{"formula": "gaseous Fe(CO)3(SMe2)⁺", "case": "doublet, cation of: tricarbonyl(dimethyl sulfide)iron", "xc": "r2SCAN-D4//ωB97X-D3(BJ)", "remark": "a ground state's spin is unsure", "quartet-state electronic energy with respect to the doublet state [eV]": 0.41}
{"formula": "gaseous FeCl(CO)3", "case": "name: tricarbonylchloroiron", "xc": "B2GP-PLYP-D3(BJ)//ωB97X-D3(BJ)", "remark": "a ground state's spin is unsure", "quartet-state electronic energy with respect to the doublet state [eV]": 0.43}
{"formula": "gaseous PtO(OH)", "case": "name: hydroxooxoplatinum", "xc": "B2GP-PLYP-D3(BJ)//ωB97X-D3(BJ)", "remark": "spin-contaminated", "quartet-state electronic energy with respect to the doublet state [eV]": 0.54}
{"formula": "gaseous CoCp(CO)(NH3)⁺", "case": "doublet, cation of: ammine(carbonyl)(cyclopentadienyl)cobalt", "xc": "B2GP-PLYP-D3(BJ)//ωB97X-D3(BJ)", "remark": "spin-contaminated", "quartet-state electronic energy with respect to the doublet state [eV]": 0.69}